DFT results

| crystal | symmetry | method | volume at 300 K with vibrations by r2SCAN [Å³ per atom] |
|---|---|---|---|
| GaLaOSe$_2$ | Pca2$_1$ | r2SCAN, at 300 K with vibrations | 22.29 |